DFT results

crystal & space group & system & theory & remark & result \\
\hline
CaSiB2O6 & R-3, No. 148 & self-localized electron & r2SCAN meta-GGA & - & self-trapping energy 1.11 eV; level depth from the CBM (E_CBM − E) 3.56 eV; lattice deformation energy 2.45 eV; migration barrier 0.71 eV \\
pseudowollastonite (CaSiO3) & C2/c & self-trapped hole & r2SCAN meta-GGA & - & self-trapping energy 1.05 eV; trap level above the valence band edge 2.76 eV; lattice deformation energy 1.71 eV; migration barrier 0.66 eV \\
huntite-type neodymium gallium borate & - & self-trapped hole polaron & r2SCAN meta-GGA & - & self-trapping energy 0.93 eV; trap level above the valence band edge 2.41 eV; lattice deformation energy 1.48 eV; migration barrier 0.39 eV \\
InCdPS & R3m, No. 160 & self-localized electron & r2SCAN+rVV10 & no self-trapped carrier was found & self-trapping energy 0.00 eV \\
Al7GaN8 & Cm, No. 8 & self-trapped hole polaron & r2SCAN meta-GGA & no self-trapped carrier was found & self-trapping energy 0.00 eV \\
Ba2SrTeO6 & R-3 & self-trapped electron & r2SCAN meta-GGA & - & self-trapping energy 0.79 eV; level depth from the CBM (E_CBM − E) 2.34 eV; lattice deformation energy 1.55 eV \\
Bi2MgO4 & C2/m & self-trapped electron & r2SCAN meta-GGA & no self-trapped carrier was found & self-trapping energy 0.00 eV \\
ZnCd2MgSe4 & I-4, No. 82 & self-trapped hole polaron & r2SCAN+rVV10 & no self-trapped carrier was found & self-trapping energy 0.00 eV \\
scandium dioxide & C2/m, No. 12 & self-localized electron & r2SCAN meta-GGA & - & self-trapping energy 2.11 eV; level depth from the CBM (E_CBM − E) 3.75 eV; lattice deformation energy 1.64 eV; migration barrier 0.90 eV \\
NASICON-type NaHf2As3O12 & - & self-trapped hole polaron & r2SCAN meta-GGA & - & self-trapping energy 0.77 eV; trap level above the valence band edge 2.33 eV; lattice deformation energy 1.56 eV; migration barrier 0.31 eV \\
β-plumbous oxide & - & self-localized electron & r2SCAN+rVV10 & no self-trapped carrier was found & self-trapping energy 0.00 eV \\
C6H12O2 & P-1, No. 2 & self-trapped hole polaron & r2SCAN+rVV10 & - & self-trapping energy 0.48 eV; trap level above the valence band edge 1.11 eV; lattice deformation energy 0.63 eV; migration barrier 0.22 eV \\
calcium magnesium silicide & Pnma, No. 62 & self-localized electron & r2SCAN meta-GGA & no self-trapped carrier was found & self-trapping energy 0.00 eV \\
Rb3GePSe7 & P-1, No. 2 & self-trapped hole polaron & r2SCAN+rVV10 & - & self-trapping energy 0.20 eV; trap level above the valence band edge 0.76 eV; lattice deformation energy 0.56 eV \\
calcium magnesium disilicate & C2/c, No. 15 & self-trapped hole polaron & r2SCAN meta-GGA & - & self-trapping energy 1.01 eV; trap level above the valence band edge 2.41 eV; lattice deformation energy 1.40 eV; migration barrier 0.35 eV \\
SrCuSF & P4/nmm & self-trapped hole & r2SCAN meta-GGA & no self-trapped carrier was found & self-trapping energy 0.00 eV \\